First-principles data

amorphous Ta2O5 between TiN(001) electrodes with 5.2 more O per nm², Ta atom (bonded to 1 N at 1.88 Å and 4 O at 1.90 to 2.04 Å; bonded to the added N; 3.8 Å into the amorphous Ta2O5 from the electrode's outer plane) at N on O's site (2.0 Å into the amorphous Ta2O5 from the electrode's outer plane) in a stack by r2SCAN meta-GGA (remark: one small model of the interface) -> Bader charge of Ta (ground state) 2.91 e, gain of electrons on the atom with a core hole (in the bands within about 1 eV of the Fermi level) 0.28
distorted form of the adsorbate-free c-TaN(100) surface, surface Ta atom (bonded to 5 N, and to F of the adsorbate; 0.7 Å below the adsorbate-free surface's top heavy atom) beside intact adsorbed hexafluorobutadiene, θ = 0.65 nm⁻² by r2SCAN on r2SCAN+rVV10 geometries (remark: the thin slab distorts; the surface is metastable, as it has a lower form; at best metastable, as a reacted form is lower) -> Bader charge of Ta (ground state) 1.92 e, Bader charge of Ta (with the core hole, counting its charge) 1.42 e
TiB2 (P6/mmm), migration of the Ta interstitial by r2SCAN meta-GGA -> Bader charge of Ta (in the lowest state) 1.55 e, magnetic moment of Ta (in the lowest state) 0 μB, relaxation volume (in the lowest state) 22.0 Å³, shortest Ta-B distance (in the lowest state) 2.39 Å, shortest Ta-Ti distance (in the lowest state) 3.06 Å